First-principles data

[GGA-PBEsol] YLuTa2O8 (#3): shortest O nearest-neighbour distance = 1.874 Å, largest O–ligand distance in the first coordination shell = 1.986 Å
[GGA-PBEsol] InGaAl2O6 (#8): shortest O nearest-neighbour distance = 1.766 Å, largest O–ligand distance in the first coordination shell = 2.197 Å